DFT results

Ti<sub>3</sub>Nb<sub>2</sub>Al<sub>2</sub> (#166), neutral v<sub>Nb</sub> defect, cell size N<sub>atoms</sub> = 28; r2SCAN meta-GGA; mean outward shift of the defect site's first shell of neighbours: -0.065 Å; largest shift of a host atom: 0.353 Å
SrNiH6 (R-3m), neutral H vacancy, 32-atom cell; r2SCAN meta-GGA; mean outward shift of the defect site's first shell of neighbours: -0.068 Å; largest shift of a host atom: 0.978 Å
CaP2O4H4 (C2/c), neutral H vacancy (site 1 of 2), 66-atom cell; r²SCAN+D3(BJ); mean outward shift of the defect site's first shell of neighbours: -0.023 Å; largest shift of a host atom: 0.120 Å
Hf<sub>3</sub>NbAl<sub>8</sub> (#160), neutral Nb<sub>Al</sub> defect (site 2 of 4), cell size N<sub>atoms</sub> = 48; r2SCAN meta-GGA; mean outward shift of the defect site's first shell of neighbours: 0.002 Å; largest shift of a host atom: 0.039 Å
Ta<sub>3</sub>Mo<sub>3</sub>C<sub>4</sub> (#99), neutral v<sub>Ta</sub> defect (site 1 of 3), cell size N<sub>atoms</sub> = 40; r2SCAN meta-GGA; mean outward shift of the defect site's first shell of neighbours: 0.047 Å; largest shift of a host atom: 0.360 Å
Sr<sub>2</sub>FeO<sub>3</sub>F (#107), neutral v<sub>O</sub> defect (next to 1 Fe), cell size N<sub>atoms</sub> = 28; HSE06 hybrid DFT; mean outward shift of the defect site's first shell of neighbours: 0.064 Å; largest shift of a host atom: 0.123 Å
Y2Rh3Cu (R-3m), neutral Cu vacancy, 24-atom cell; r2SCAN meta-GGA; mean outward shift of the defect site's first shell of neighbours: -0.019 Å; largest shift of a host atom: 0.032 Å
Mo<sub>4</sub>Cr<sub>3</sub> (#191), neutral v<sub>Cr</sub> defect, cell size N<sub>atoms</sub> = 28; r2SCAN meta-GGA; mean outward shift of the defect site's first shell of neighbours: -0.047 Å; largest shift of a host atom: 0.098 Å
RbLiPdF<sub>6</sub> (#149), neutral v<sub>F</sub> defect, cell size N<sub>atoms</sub> = 27; HSE06 hybrid DFT; mean outward shift of the defect site's first shell of neighbours: 0.170 Å; largest shift of a host atom: 0.342 Å
TiZr<sub>2</sub>TaSe<sub>8</sub> (#12), neutral v<sub>Se</sub> defect (site 3 of 4), cell size N<sub>atoms</sub> = 24; r²SCAN+D3(BJ); mean outward shift of the defect site's first shell of neighbours: 0.383 Å; largest shift of a host atom: 0.507 Å
GeSeTe (C2), neutral Te-on-Se antisite, 36-atom cell; DFT (PBEsol); mean outward shift of the defect site's first shell of neighbours: 0.083 Å; largest shift of a host atom: 0.099 Å
CsBeBr<sub>3</sub> (#160), neutral v<sub>Br</sub> defect, cell size N<sub>atoms</sub> = 35; DFT (PBEsol); mean outward shift of the defect site's first shell of neighbours: 1.997 Å; largest shift of a host atom: 2.302 Å
In2Ga3P5 (C2), neutral P vacancy (site 2 of 3), 30-atom cell; r2SCAN meta-GGA; mean outward shift of the defect site's first shell of neighbours: -0.147 Å; largest shift of a host atom: 0.826 Å
HfNi<sub>6</sub>Si<sub>4</sub> (#187), neutral Ni<sub>Si</sub> defect (9-fold site), cell size N<sub>atoms</sub> = 33; r2SCAN meta-GGA; mean outward shift of the defect site's first shell of neighbours: 0.055 Å; largest shift of a host atom: 0.061 Å
Ti<sub>2</sub>Ni<sub>9</sub>Sb (#123), neutral v<sub>Ni</sub> defect (site 2 of 4), cell size N<sub>atoms</sub> = 48; r2SCAN meta-GGA; mean outward shift of the defect site's first shell of neighbours: -0.021 Å; largest shift of a host atom: 0.088 Å
ZrTi<sub>3</sub>Pd<sub>12</sub> (#123), neutral v<sub>Pd</sub> defect (site 3 of 5), cell size N<sub>atoms</sub> = 32; r2SCAN meta-GGA; mean outward shift of the defect site's first shell of neighbours: -0.045 Å; largest shift of a host atom: 0.077 Å
ZrSnS<sub>2</sub>Te<sub>2</sub> (#164), neutral v<sub>Zr</sub> defect, cell size N<sub>atoms</sub> = 24; r²SCAN+D3(BJ); mean outward shift of the defect site's first shell of neighbours: 0.107 Å; largest shift of a host atom: 1.781 Å
PtNi<sub>2</sub>Si<sub>3</sub> (#160), neutral v<sub>Pt</sub> defect, cell size N<sub>atoms</sub> = 24; r2SCAN meta-GGA; mean outward shift of the defect site's first shell of neighbours: -0.045 Å; largest shift of a host atom: 0.136 Å
Y<sub>8</sub>Si<sub>3</sub>Te<sub>3</sub>Se (#166), neutral Se<sub>Si</sub> defect, cell size N<sub>atoms</sub> = 30; r2SCAN meta-GGA; mean outward shift of the defect site's first shell of neighbours: 0.065 Å; largest shift of a host atom: 0.074 Å
CuGaBr<sub>4</sub> (#82), neutral Ga<sub>Cu</sub> defect, cell size N<sub>atoms</sub> = 30; HSE06 hybrid DFT; mean outward shift of the defect site's first shell of neighbours: 0.510 Å; largest shift of a host atom: 0.526 Å
CaLa2SnO (P4/mmm), neutral O vacancy, 30-atom cell; r2SCAN meta-GGA; mean outward shift of the defect site's first shell of neighbours: 0.009 Å; largest shift of a host atom: 0.152 Å
ScPd<sub>12</sub>Sn<sub>3</sub> (#123), neutral v<sub>Sn</sub> defect (site 1 of 2), cell size N<sub>atoms</sub> = 32; r2SCAN meta-GGA; mean outward shift of the defect site's first shell of neighbours: -0.021 Å; largest shift of a host atom: 0.083 Å
Na<sub>2</sub>CoSe<sub>2</sub> (#72), neutral Se<sub>Co</sub> defect, cell size N<sub>atoms</sub> = 30; DFT (PBEsol) (remark: not the ground state; doubtful); mean outward shift of the defect site's first shell of neighbours: 0.405 Å; largest shift of a host atom: 1.341 Å
Bi<sub>2</sub>Sb<sub>4</sub>S<sub>2</sub>Te<sub>7</sub> (#156), neutral v<sub>S</sub> defect (3-fold site), cell size N<sub>atoms</sub> = 45; r²SCAN+D3(BJ); mean outward shift of the defect site's first shell of neighbours: -0.016 Å; largest shift of a host atom: 0.236 Å
Sc<sub>12</sub>ZrAl<sub>3</sub> (#123), neutral v<sub>Al</sub> defect (site 2 of 2), cell size N<sub>atoms</sub> = 32; r2SCAN meta-GGA; mean outward shift of the defect site's first shell of neighbours: 0.059 Å; largest shift of a host atom: 0.093 Å
Hf<sub>3</sub>Zr<sub>3</sub>C<sub>4</sub>N<sub>2</sub> (#164), neutral v<sub>Hf</sub> defect (next to 6 C), cell size N<sub>atoms</sub> = 36; r2SCAN meta-GGA; mean outward shift of the defect site's first shell of neighbours: 0.129 Å; largest shift of a host atom: 0.130 Å
Ta2W3C5 (P-6m2), neutral C vacancy (next to 6 Ta), 40-atom cell; r2SCAN meta-GGA; mean outward shift of the defect site's first shell of neighbours: 0.051 Å; largest shift of a host atom: 0.051 Å
SrZrTeO<sub>6</sub> (#149), neutral v<sub>O</sub> defect, cell size N<sub>atoms</sub> = 27; r2SCAN meta-GGA; mean outward shift of the defect site's first shell of neighbours: 0.076 Å; largest shift of a host atom: 0.365 Å
K2CuIrH6 (P-3m1), neutral Ir vacancy, 60-atom cell; r2SCAN meta-GGA; mean outward shift of the defect site's first shell of neighbours: 0.393 Å; largest shift of a host atom: 0.590 Å
Cd3HgSe2Te2 (Amm2), neutral Se-on-Hg antisite, 32-atom cell; r2SCAN meta-GGA; mean outward shift of the defect site's first shell of neighbours: 0.033 Å; largest shift of a host atom: 0.322 Å
Mg2FeTaO6 (R3), neutral Ta vacancy, 40-atom cell; r2SCAN meta-GGA (remark: not the ground state); mean outward shift of the defect site's first shell of neighbours: 0.236 Å; largest shift of a host atom: 0.328 Å
InAl<sub>5</sub>As<sub>5</sub>Sb (#8), neutral v<sub>As</sub> defect (site 1 of 5), cell size N<sub>atoms</sub> = 36; r2SCAN meta-GGA; mean outward shift of the defect site's first shell of neighbours: -0.187 Å; largest shift of a host atom: 0.669 Å